[r2SCAN] amorphous W77Cu23 alloy (remark: a learned potential made the glass; some cells are partly ordered): Kubo-Greenwood dc resistivity at T = 300 K = 150 uOhm cm
[r2SCAN] amorphous Zr80B20 (remark: a learned potential made the glass): Kubo-Greenwood dc resistivity at T = 300 K = 169 uOhm cm